First-principles data

Crystal	Symmetry	Theory	Energy separation ΔE to the next valence band [eV]
KZn₄(PO₄)₃	Pccn	r2SCAN	0.00
hexagonal Dy<sub>3</sub>CuSiSe<sub>7</sub>	P6<sub>3</sub>	r2SCAN	0.00
orthorhombic molybdenum(VI) oxide	Cmcm	r2SCAN	0.03
KLi2BO3	Pnma	r2SCAN	0.00
CsZn₂In₂F₇	R32	r2SCAN	2.53
hexagonal LaHICl	P6<sub>3</sub>mc	r²SCAN+rVV10	0.00
rhombohedral Li<sub>4</sub>CaAs<sub>2</sub>	R-3m	r2SCAN	0.00
hexagonal BaYZn<sub>3</sub>GaO<sub>7</sub>	P6<sub>3</sub>mc	r2SCAN	0.00
Ag7TaS6	Pc	r2SCAN	0.00
spinel Y2CdSe4	Fd-3m	r²SCAN+rVV10	0.00
Fr2KInBr6	Fm-3m	r²SCAN+rVV10	0.00
Ba4AsTe2Cl	P2/m	r²SCAN+rVV10	0.00
tetragonal CaMg<sub>3</sub>GeN<sub>4</sub>	I4<sub>1</sub>/a	r2SCAN	0.00
trigonal LuAg<sub>2</sub>ScO<sub>4</sub>	P-3m1	r2SCAN	0.00
Ca6PN2Br3	C2/m	r2SCAN	0.01
monoclinic Rb<sub>6</sub>BrF<sub>5</sub>	C2/m	r²SCAN+rVV10	0.01
monoclinic C<sub>4</sub>H<sub>4</sub>Cl<sub>4</sub>O<sub>3</sub>	P2<sub>1</sub>/c	r²SCAN+rVV10	0.00
monoclinic C<sub>6</sub>H<sub>8</sub>N<sub>2</sub>	P2<sub>1</sub>/c	r²SCAN+rVV10	0.24
sodalite-type Li<sub>4</sub>Be<sub>3</sub>(PO<sub>4</sub>)<sub>3</sub>Br	-	r2SCAN	0.00
trigonal Sn<sub>3</sub>As<sub>2</sub>S<sub>6</sub>	P-3	r²SCAN+rVV10	1.19
K4PaNb3O12	Im-3m	r2SCAN	0.00
monoclinic C<sub>10</sub>H<sub>22</sub>N<sub>4</sub>S<sub>2</sub>	P2<sub>1</sub>/c	r²SCAN+rVV10	0.00
tetragonal copper(I) tetrathiomolybdate	P-42m	r²SCAN+rVV10	0.00
tetragonal Cs<sub>2</sub>NbSeBr<sub>5</sub>	I4mm	r²SCAN+rVV10	0.00
LiTlCl4	P-42c	r²SCAN+rVV10	0.00
triclinic C<sub>30</sub>H<sub>22</sub>Br<sub>8</sub>Cd<sub>2</sub>N<sub>4</sub>O<sub>12</sub>	P-1	r²SCAN+rVV10	0.00
Rb3Tb2DyTe6	C2/m	r²SCAN+rVV10	0.00
orthorhombic AgCuZrSe<sub>3</sub>	Cmcm	r2SCAN	0.17
orthorhombic PtC<sub>4</sub>N<sub>2</sub>H<sub>16</sub>Cl<sub>6</sub>	Immm	r²SCAN+rVV10	0.03
Ca3Al2N4	Pnna	r2SCAN	0.00
tetragonal AgScCr<sub>2</sub>O<sub>8</sub>	I-4m2	r2SCAN	0.59
CsLiThF6	P312	r2SCAN	0.05